Computed values

* RhSm$_2$Ge$_3$ (space group #69), (113) surface plane: r²SCAN WF 3.69 eV
* AgAuTe (space group C2/m): r2SCAN+rVV10 average volume per atom 24.2 Å^3/atom
* Zr$_3$O (space group #155): r²SCAN elongation of the equilibrium crystal habit 1.05, flatness of the equilibrium crystal shape 1, weighted surface energy of the Wulff shape 1.857 J/m², formation energy at a particle size of 5 nm -1.256 eV per atom, equilibrium crystal shape (ECS) sphericity Ψ 0.95
* Ta$_2$N$_3$ (space group #11), (101) surface plane: r²SCAN specific surface energy 1.84 J/m²
* WNb$_2$Ba$_4$O$_{12}$ (space group #166): HSE06 with spin-orbit coupling where it matters, over all directions conduction-band effective mass 1.42 m_e
* (001)-oriented KZn(HPO4)(H2PO4)·H2O surface (space group P-1, no. 2): band alignment in G0W0 (on r2SCAN's bands) (remark: about 2.2 eV less on a face of like energy) E$_{vac}$ − E$_{VBM}$ (G0W0, lowest-energy surface) 9.80 eV, G0W0 electron affinity of the most stable surface 1.54 eV
* perovskite CrYO$_3$: r²SCAN elongation of the equilibrium crystal habit 1.01, flatness of the equilibrium crystal shape 1.037, weighted surface energy of the Wulff shape 1.74 J/m², formation energy at a particle size of 5 nm -3.056 eV per atom
* Zr$_2$HfThC$_4$ (space group #160): r²SCAN density 9.30 g/cc, ΔE vs. competing phases 109 meV/atom, cohesive energy of the solid 7.53 eV per atom, total DOS at the Fermi energy 0.18 per eV per atom
* Ga$_2$Ni$_9$Mn (space group #123): r²SCAN energy cost of the most favourable interchange of two atoms of different species 0.12 eV
* BaSn2Bi (space group Cm): r²SCAN magnetization M 0.00 μ_B/atom
* HgSb2O6 (space group P-31m): r²SCAN energy cost of the most favourable interchange of two atoms of different species 4.87 eV
* Dy2SeS (space group R-3m): r²SCAN (remark: 4f moments left out) magnetization M 0.00 μ_B/atom